DFT results

Task: estimate the r²SCAN with spin–orbit coupling result for holes in Se (C2221).
Answer: 900 K Seebeck coefficient when doped to 1e+18 carriers per cubic centimeter 774 μV/K, 900 K Seebeck coefficient when doped to 1e+19 carriers per cubic centimeter 582 μV/K, 900 K Seebeck coefficient when doped to 1e+20 carriers per cubic centimeter 386 μV/K and 900 K Seebeck coefficient when doped to 1e+21 carriers per cubic centimeter 202 μV/K

Task: estimate the r²SCAN result for BaGeSe2 (Pmc21) (remark: signs depend on the cell's orientation).
Answer: frequency-doubling coefficient d31 -46.0 pm/V, frequency-doubling coefficient d32 -5.16 pm/V and frequency-doubling coefficient d33 1.61 pm/V

Task: estimate the r²SCAN result for CeRu4As12 (Im-3).
Answer: average volume per atom 18 Å3/atom

Experiment gives CdS (hexagonal, P63mc) a refractive index of 2.529 (at 589 nm, along c, 298 K). Experiment gives CdS (hexagonal, point group 6mm, P63mc) a refractive index of 2.501 (single crystal, at 589 nm, in the basal plane).
Q: What does r²SCAN and r²SCAN+rVV10 give for CdS (P63mc)?
A: The n (E ⊥ c) is 2.330 and the refractive index for light polarized along the c axis is 2.336.

Task: estimate the r²SCAN result for the Hf 4f core level of CeHf3O8 (P1) (reference: hafnium, in space group 194).
Answer: binding energy E_B (E_VBM = 0) 14.28 eV, core-level binding energy shift 0.08 eV, initial-state core-level shift -1.72 eV and screening contribution to the core-level shift 1.80 eV

Task: estimate the r²SCAN with spin–orbit coupling result for Bi2MgO6 (P42/mnm) (remark: The undoped crystal's own electrons and holes change the coefficient by 10 μV/K or more up to 10¹⁹ per cm³ at 300 K, up to 10²⁰ at 600 K and up to 10²⁰ at 900 K, and the second set's often at heavier doping and lower temperature too. Those values, of which some even have their sign reversed, hang on the gap, and on giving electrons and holes the same relaxation time. r2SCAN usually makes a gap too narrow. HSE06 gives these bands a gap of 1.09 eV).
Answer: Seebeck coefficient at zero doping and T = 300 K -220 μV/K, Seebeck coefficient at zero doping and T = 600 K -144 μV/K and Seebeck coefficient at zero doping and T = 900 K -124 μV/K

Q: What does r²SCAN+U+rVV10 give for Fe(BF4)2 (C2/m)?
A: The formation energy per atom is -2.9 eV atom⁻¹.

Q: What does r²SCAN+rVV10 and r²SCAN give for Ga2AlSb3 (I-4m2) (remark: signs depend on the cell's orientation)?
A: The piezo coefficient d15 is -4.0 pC/N and the piezo coefficient d31 is -1.9 pC/N.

Q: What does r²SCAN give for Sr3CaF8 (I4/mmm)?
A: The high-frequency dielectric constant ε_∞ is 2.17, the ε_ionic is 4.79, the refractive index n is 1.47, the optical birefringence is 0.000, the normal-incidence reflectance below the band gap is 0.037 and the clamped-ion polarisability is 12.4 Å³ per formula unit.

Task: estimate the r²SCAN result for R-Nb2O5 (C2/m) (T = 300 K).
Answer: phonon frequency below which 50% of the heat is carried 85 cm^-1 and phonon frequency below which 90% of the heat is carried 327 cm^-1

Q: What does HSE06 with spin–orbit coupling give for holes in Ba3Zn6Si4TeO20 (C2/m)?
A: The 600 K Seebeck coefficient when doped to 1e+18 carriers per cubic centimeter is 720 μV/K, the 600 K Seebeck coefficient when doped to 1e+19 carriers per cubic centimeter is 521 μV/K, the 600 K Seebeck coefficient when doped to 1e+20 carriers per cubic centimeter is 323 μV/K and the 600 K Seebeck coefficient when doped to 1e+21 carriers per cubic centimeter is 124 μV/K.

Q: What does r²SCAN give for half-Heusler TiPtGe (F-43m) (at 300 K)?
A: The cubic force at classical thermal amplitudes (% of harmonic) is 14, the 4ph percentage of the scattering rate of heat-carrying modes is 3 and the Wigner coherence term as a percentage of total κ_L is 1.